Calculated properties

1. CsGaSn2S6 (P1): r2SCAN+rVV10 heat of formation -0.82 eV per atom
2. Na2CdO2 (Cc): r2SCAN theoretical smallest direct gap 1.10 eV
3. LiBPO4F (Cc): evGW0 theoretical E_gap 10.96 eV
4. YMgAl (R-3m): time-dependent LDA main peak position of the TDDFT energy-loss function 12.9 eV
5. K3AlF6 (Fm-3m): r2SCAN0 heat of formation -3.50 eV per atom; vs observed: K3AlF6 (I41/a): formation enthalpy -3326.3 kJ/mol, or -3.4475 eV/atom (298 K)
6. Y2PdPt5 (P4/mmm): PBE heat of formation -0.97 eV per atom
7. Ba4O2TeSe (P4mm): r2SCAN+rVV10 heat of formation -2.54 eV per atom
8. BeCl2 (I2_13): r2SCAN0 magnetic moment 0.00 μ_B/atom
9. Na2NiC2 (P-3m1): r2SCAN+rVV10 volume 16.5 Å³/atom
10. LiNdTeS (R-3m): r2SCAN bulk modulus 39 GPa
11. (C2H4O2)2(Cl2) (P-1): r2SCAN+D4 volume 11.4 Å³/atom
12. Ta4Re2GeB (P4/mmm): r2SCAN heat of formation 0.11 eV per atom
13. CuAu2O4 (P4/m): r2SCAN maximum local magnetic moment 0.57 μB, magnetisation μ_0M 0.00 T, FM stabilisation energy against the most favourable competing order -4 meV per magnetic atom
14. perovskite KCoF3: G0W0 from HSE06 minimum direct quasiparticle gap within a single spin channel (G_0W_0, HSE06 starting point) 7.71 eV, spin splitting of the conduction band edge (HSE06+G0W0) 0.00 eV, G₀W₀(HSE06) fundamental gap 7.67 eV, exchange splitting of the valence band maximum from G0W0 on top of HSE06 0.00 eV
15. Mn2BiSb (P6_3/mmc): r2SCAN crystal density 7.78 g cm⁻³, energy above the convex hull of competing phases 50 meV atom⁻¹, E_coh 2.91 eV per atom, total density of states (TDOS) at E_F 0.28 per eV per atom
16. MgB2O4 (P2_1): r2SCAN0 heat of formation -2.78 eV per atom
17. α-PbF2: r2SCAN crystal density 8.62 g cm⁻³, energy above the convex hull of competing phases 76 meV atom⁻¹, E_coh 4.01 eV per atom; vs observed: density 8240 kg/m³, or 8.24 g/cm³ (orthorhombic, 298 K), cohesive energy 244.2 kcal/mol, or 3.53 eV per atom (PbCl2 type)
18. MnB2O4 (C2/c), double counting: following, kelvin: 600: PBEsol+DMFT at 600 K relative DMFT spectral weight of the magnetic ions at the poorer gap edge (taken as 0 for no gap or a gap set by a wide band) 66 %, DMFT lasting moment m averaged over the Mn sites 4.9 μB
19. Cu3MoO6 (P1): r2SCAN volume 10.9 Å³/atom
20. CrOs (Pm-3m): r2SCAN crystal density 14.95 g cm⁻³, energy above the convex hull of competing phases 212 meV atom⁻¹, E_coh 5.59 eV per atom, total density of states (TDOS) at E_F 1.11 per eV per atom
21. K2MgCoF6 (Fm-3m): HSE06 theoretical E_gap 5.13 eV
22. LiGaSe2 (I-42d), gap: HSE06, wavelength: 589, thickness: 500: r2SCAN with independent particles and HSE06's gap, where absorption reaches 1 per μm absorption onset (α = 1 μm⁻¹) 3.15 eV
23. Y3Ge (Cmcm): r2SCAN volume 28.6 Å³/atom
24. FeTi2S5 (Cmcm): PBEsol crystal density 3.42 g cm⁻³, total density of states (TDOS) at E_F 0.46 per eV per atom
25. Li3YSb2 (P-3m1): r2SCAN volume 21.3 Å³/atom
26. AgIrF6 (P4_2/mcm): PBE volume 15.2 Å³/atom
27. CsBa2Cr2F11 (I4/mmm): PBE+U position of the strongest infrared absorption line 495 1/cm, integrated intensity of the strongest infrared band 1620 km/mol per formula unit, total IR intensity per unit volume 12.87 km/mol per Å³, highest zone-centre vibrational wavenumber excluding the longitudinal-optical (LO) shift 569 1/cm
28. AgRuO3 (R-3c): r2SCAN crystal density 7.66 g cm⁻³, energy above the convex hull of competing phases 76 meV atom⁻¹, E_coh 4.25 eV per atom
29. KLiZrF6 (Immm): r2SCAN crystal density 3.21 g cm⁻³, energy above the convex hull of competing phases 28 meV atom⁻¹, E_coh 5.16 eV per atom
30. K3VAs2 (Ibam): r2SCAN theoretical E_gap 0.00 eV
31. Li6LuP3 (P-3m1): r2SCAN volume 15.6 Å³/atom
32. Tl2AgCuTe4 (I-4): r2SCAN volume 33.4 Å³/atom